DFT results

formula  system  method  remark  calculated gap of the thin slab with its surface states (at the transition state) [eV]
fluorine-covered α-cristobalite SiO₂(101) at 4.9 F atoms/nm²  etch step (*O)3SiF + H(g) → (*O)2SiHF + *O• (H• breaking the Si-O back bond, from the Si side), periodic slab with a lateral area of 1.63 nm²  HSE06-D3(BJ)//r2SCAN+rVV10  the saddle may be that of another motion  3.35